Calculated properties

rock-salt cadmium selenide, point defect Hf_Cd, 3.7% Hf-doped / PBEsol / DOS within ~0.4 eV of EF: 0.089 states/eV per atom
Ge₇C (space group Pmm2) / PBEsol / DOS within ~0.4 eV of EF: 0.091 states/eV per atom / VRH shear modulus G: 55.42 GPa / E_VRH: 135.2 GPa / Voigt-Reuss-Hill Poisson ratio ν_VRH: 0.220 / Vickers hardness predicted by an empirical model: 8.369 GPa
Zn₆AuPt₂ (space group C2/m), point defect Ag_Zn (next to 3 Au, 4 Pt and 5 Zn), substituted fraction x = 1/24 / HSE06 / DOS within ~0.4 eV of EF: 0.225 states/eV per atom
V3AsN (space group Cmcm), C substituting for N, 1 in 6 / LDA / DOS within ~0.4 eV of EF: 0.908 states/eV per atom
ordered TaW₀.₇₅Mo₀.₂₅ (space group Pmmm), point defect Pb_Ta (next to 4 Mo and 4 W), substituted fraction x = 1/16 / OFR2 / DOS within ~0.4 eV of EF: 0.752 states/eV per atom
Sr2Pd3InSn4 (space group P-4m2) / PBEsol / DOS within ~0.4 eV of EF: 0.432 states/eV per atom
Ta₃B₂ (space group P4/mbm), point defect O_B, substituted fraction x = 1/12 / r2SCAN / DOS within ~0.4 eV of EF: 0.292 states/eV per atom
Ga₂Ir₂Ta₂Zr (space group R3̄m) / PBEsol / DOS within ~0.4 eV of EF: 0.405 states/eV per atom
IrTaSi (space group Pnma), point defect Ag_Ta, 6.25% Ag-doped / r2SCAN / DOS within ~0.4 eV of EF: 0.332 states/eV per atom
Pd₆TaTe (space group P4/mmm), point defect v_Pd (q = 0) (next to 8 Pd and 4 Te), supercell of 32 atoms / r2SCAN-L / DOS within ~0.4 eV of EF: 0.526 states/eV per atom
InAg₄ (space group I4/m), point defect Li_Ag, 3.12% Li-doped / HSE06 (remark: doubtful) / DOS within ~0.4 eV of EF: 0.228 states/eV per atom
Ta₄Si₃ (space group I4/mmm) / PBEsol / DOS within ~0.4 eV of EF: 0.520 states/eV per atom
Cu2SiTe4 (space group P-42m) / r2SCAN+SOC / DOS within ~0.4 eV of EF: 0.608 states/eV per atom
Sc₅Sb₄Se (space group Immm), point defect Sbᵢ (q = 0), supercell of 30 atoms / HSE06 / DOS within ~0.4 eV of EF: 0.211 states/eV per atom
VNbCSn (space group P3̄m1), point defect Va_C (q = 0) (next to 6 Nb), supercell of 32 atoms / AM05 / DOS within ~0.4 eV of EF: 0.654 states/eV per atom
Al₄Ni (space group I4/mmm) / LDA (remark: doubtful) / DOS within ~0.4 eV of EF: 0.384 states/eV per atom
Co6Ni3Cu (space group Amm2), neutral Co vacancy (next to 7 Co, 1 Cu and 4 Ni), 30-atom cell / BEEF-vdW / DOS within ~0.4 eV of EF: 1.059 states/eV per atom / spin polarization ratio near the Fermi energy: -71.06 % / total spin magnetic moment of the cell: 34.2 Bohr magnetons / largest single-site spin moment (m_max): 1.747 Bohr magnetons
Pd₃S (space group Cmcm), point defect Sb_Pd (10-fold site), 4.17% Sb-doped / r2SCAN / DOS within ~0.4 eV of EF: 0.515 states/eV per atom
ZrY₄Si₃ (space group P3̄1m) / optPBE-vdW / DOS within ~0.4 eV of EF: 0.771 states/eV per atom
ScPtAu (space group I4mm) / r2SCAN / DOS within ~0.4 eV of EF: 0.437 states/eV per atom
Zn₄Pt₄Sr₃ (space group I4̄2m) / HSE06 / DOS within ~0.4 eV of EF: 0.294 states/eV per atom
Ag₅La (space group F4̄3m) / PBEsol / DOS within ~0.4 eV of EF: 0.487 states/eV per atom
PtSeTe (space group P3m1), point defect Se_Pt (q = 0) (site 2 of 5), supercell of 45 atoms / optB88-vdW / DOS within ~0.4 eV of EF: 0.341 states/eV per atom
Al₂ZnLaSi (space group I4mm) / AM05 / DOS within ~0.4 eV of EF: 0.454 states/eV per atom